First-principles data

With r2SCAN+rVV10, we obtain for antimony cluster (n = 6) on a monolayer MoSe₂ support (lowest-energy structure found, unreacted with the surface) (remark: this method missed its lab check) an Eb = [n E_adatom/slab − E_cluster/slab − (n − 1) E_slab]/n of 2.10 eV, an energy to remove one atom from the cluster as an isolated adatom of 2.55 eV, a cohesive energy per atom of the adsorbed cluster, including its bonding to the surface, vs. free atoms (positive = bound) of 2.37 eV, a binding energy relative to separate adsorbed clusters of 4 and 2 atoms (positive if bound) of 1.35 eV and a binding energy relative to separate adsorbed clusters of 3 and 3 atoms (positive if bound) of 2.51 eV.

With HSE06+D3(BJ)//r2SCAN+rVV10, we obtain for 4-atom Bi cluster on CH₃-covered Si(111) with full coverage of one CH₃ on each top-layer Si atom (lowest-energy structure found, unreacted with the surface) (remark: the same calculation in r2SCAN+rVV10 missed its lab check) an Eb = [n E_adatom/slab − E_cluster/slab − (n − 1) E_slab]/n of 1.98 eV, a cohesive energy per atom of the adsorbed cluster, including its bonding to the surface, vs. free atoms (positive = bound) of 2.22 eV and a binding energy relative to separate adsorbed clusters of 2 and 2 atoms (positive if bound) of 3.40 eV.

With rev-vdW-DF2, we obtain for Rh_2 on bare Ge(100)-p(2×2) with tilted (buckled) dimers (putative ground state, reactive adsorption included) (remark: the same calculation in r2SCAN+rVV10 missed its lab check; an atom lies within the surface; the lowest form lies wholly beneath the top layer; it reacts with the surface, and a lower structure may well be missing) an Eb = [n E_adatom/slab − E_cluster/slab − (n − 1) E_slab]/n of -0.39 eV and an energy per atom above the bulk-metal reference of -0.03 eV.

With r2SCAN+rVV10, we obtain for Al_2/F-TiN(111) (full F layer on the next N sites) (lowest-energy structure found, unreacted with the surface) (remark: this method missed its lab check; the intact adatom is only metastable; rests on an intact structure that is metastable against reacting with the surface; an idealized termination) an Eb = [n E_adatom/slab − E_cluster/slab − (n − 1) E_slab]/n of 0.09 eV and an energy to remove one atom from the cluster as an isolated adatom of 0.18 eV.

With r2SCAN+rVV10, we obtain for a 4-atom Re cluster on bare GaN(10-10) (lowest form found, unreacted with the surface) (remark: this method missed its lab check; rests on an intact structure that is metastable against reacting with the surface) an Eb = [n E_adatom/slab − E_cluster/slab − (n − 1) E_slab]/n of 1.80 eV, an energy to remove one atom from the cluster as an isolated adatom of 2.73 eV and a binding energy relative to separate adsorbed clusters of 2 and 2 atoms (positive if bound) of 2.29 eV.

With r2SCAN+rVV10, we obtain for a 4-atom Fe cluster on bare TaC(100) (lowest form found, unreacted with the surface) (remark: this method missed its lab check) an Eb = [n E_adatom/slab − E_cluster/slab − (n − 1) E_slab]/n of 0.72 eV, an energy to remove one atom from the cluster as an isolated adatom of 1.41 eV, an energy per atom above the bulk-metal reference of 0.98 eV, a cohesive energy per atom of the adsorbed cluster, including its bonding to the surface, vs. free atoms (positive = bound) of 3.91 eV and a binding energy relative to separate adsorbed clusters of 2 and 2 atoms (positive if bound) of 1.44 eV.

With rev-vdW-DF2, we obtain for a 6-atom Rh cluster on α-cristobalite SiO2(101) with 4.9 NH2 per nm² (lowest form found, unreacted with the surface) (remark: the same calculation in r2SCAN+rVV10 missed its lab check; may include a change of the surface itself; the surface is metastable, as it has a lower form) an Eb = [n E_adatom/slab − E_cluster/slab − (n − 1) E_slab]/n of 1.15 eV, an energy to remove one atom from the cluster as an isolated adatom of 1.49 eV, an energy per atom above the bulk-metal reference of 2.49 eV and a cohesive energy per atom of the adsorbed cluster, including its bonding to the surface, vs. free atoms (positive = bound) of 3.62 eV.

With rev-vdW-DF2, we obtain for a 6-atom Ag cluster on β-Si3N4(10-10) with 4.5 NH2 and 4.5 NH per nm² (lowest form found, unreacted with the surface) (remark: the same calculation in r2SCAN+rVV10 missed its lab check; may include a change of the surface itself) an Eb = [n E_adatom/slab − E_cluster/slab − (n − 1) E_slab]/n of 1.23 eV, an energy to remove one atom from the cluster as an isolated adatom of 1.56 eV, an energy per atom above the bulk-metal reference of 1.00 eV, a cohesive energy per atom of the adsorbed cluster, including its bonding to the surface, vs. free atoms (positive = bound) of 1.77 eV, a binding energy relative to separate adsorbed clusters of 4 and 2 atoms (positive if bound) of 0.20 eV and a binding energy relative to separate adsorbed clusters of 3 and 3 atoms (positive if bound) of 1.05 eV.

With RPBE, we obtain for an adsorbed gold cluster of 3 atoms on clean NiAl(110) (lowest-energy structure found, unreacted with the surface) (remark: the same calculation in r2SCAN+rVV10 missed its lab check) an Eb = [n E_adatom/slab − E_cluster/slab − (n − 1) E_slab]/n of 0.02 eV, an energy to remove one atom from the cluster as an isolated adatom of 0.05 eV, an energy per atom above the bulk-metal reference of -0.17 eV and a cohesive energy per atom of the adsorbed cluster, including its bonding to the surface, vs. free atoms (positive = bound) of 2.63 eV.

With r2SCAN+rVV10, we obtain for niobium cluster (n = 6) on a monolayer MoTe₂ support (lowest-energy structure found, unreacted with the surface) (remark: this method missed its lab check; rests on an intact structure that is metastable against reacting with the surface) an Eb = [n E_adatom/slab − E_cluster/slab − (n − 1) E_slab]/n of 2.21 eV, an energy to remove one atom from the cluster as an isolated adatom of 2.94 eV and a binding energy relative to separate adsorbed clusters of 4 and 2 atoms (positive if bound) of 4.72 eV.

Calculations on a 5-atom Fe cluster on bare RuAl(110) (lowest form found, unreacted with the surface) with DFT-PBEsol (remark: the same calculation in r2SCAN+rVV10 missed its lab check; its magnetic state differs between methods) yield an Eb = [n E_adatom/slab − E_cluster/slab − (n − 1) E_slab]/n of 0.23 eV, an energy to remove one atom from the cluster as an isolated adatom of 0.49 eV, an energy per atom above the bulk-metal reference of 0.68 eV, a cohesive energy per atom of the adsorbed cluster, including its bonding to the surface, vs. free atoms (positive = bound) of 4.98 eV and a binding energy relative to separate adsorbed clusters of 3 and 2 atoms (positive if bound) of 0.92 eV.

With r2SCAN+rVV10, we obtain for Al4 adsorbed on single-layer 1T-HfS₂ (lowest-energy structure found, unreacted with the surface) (remark: this method missed its lab check) an Eb = [n E_adatom/slab − E_cluster/slab − (n − 1) E_slab]/n of 0.09 eV, an energy to remove one atom from the cluster as an isolated adatom of 0.28 eV, an energy per atom above the bulk-metal reference of 1.26 eV, a cohesive energy per atom of the adsorbed cluster, including its bonding to the surface, vs. free atoms (positive = bound) of 2.48 eV and a binding energy relative to separate adsorbed clusters of 2 and 2 atoms (positive if bound) of 0.66 eV.